Calculated properties

Task: estimate the DFT (PBEsol) result for Mg-alloyed rock-salt CaO containing 1 Mg in place of Ca per 16 formula units (at zero stress) (remark: not checked against measurements).
Answer: energy of mixing from 0.937 NaCl-type CaO + 0.063 NaCl-type MgO 41.0 meV per formula unit